Calculated properties

LDA (VWN)+SOC gives Pd3Mg (space group Pm-3m) (in the MgPb3 lattice) (remark: doubtful) a density of states within about 0.2 eV of the Fermi level of 1.270 states/eV per atom and a mean Fermi velocity of 2.563 10⁵ m/s. PBE predicts that WTeO3Se3 (space group Cmm2) (3 GPa) has a density of states within about 0.2 eV of the Fermi level of 0.648 states/eV per atom. r2SCAN predicts that MnVAsBi (space group P3m1) has a density of states within about 0.2 eV of the Fermi level of 0.639 states/eV per atom, a mean Fermi velocity of 3.035 10⁵ m/s, a spin polarisation near the Fermi level of 7.37 % and a largest spin moment on one atom of 3.325 μB. r2SCAN predicts that Nb3Au (space group Pm-3n) (remark: doubtful: the average over energy may be far from the value at the Fermi level itself, and can even change the other way) has a density of states within about 0.2 eV of the Fermi level of 1.405 states/eV per atom. r2SCAN predicts that GeTaCSn (space group Pmm2) has a density of states within about 0.2 eV of the Fermi level of 0.525 states/eV per atom and a mean Fermi velocity of 5.002 10⁵ m/s. SCAN gives hexagonal WN (space group P-6m2) (under biaxial strain of +2% in the (0001) plane) a density of states within about 0.2 eV of the Fermi level of 0.468 states/eV per atom and a mean Fermi velocity of 7.484 10⁵ m/s. LAK gives WVN2 (space group P63/mmc) a density of states within about 0.2 eV of the Fermi level of 0.251 states/eV per atom. r²SCAN+D3(BJ) gives WNbO4 (space group P-6m2) a density of states within about 0.2 eV of the Fermi level of 0.424 states/eV per atom.